compound	space group	method	valence spin splitting [meV]	valence spin splitting coefficient α [eV Å]	conduction spin splitting [meV]	conduction spin splitting coefficient α [eV Å]
KNaSeO<sub>3</sub>	P-3m1	r²SCAN+SOC	0.00	0.00	0.00	0.00
cesium barium magnesium fluoride Cs<sub>3</sub>BaMg<sub>2</sub>F<sub>9</sub>	P-3m1	r²SCAN+SOC	0.00	0.00	0.00	0.00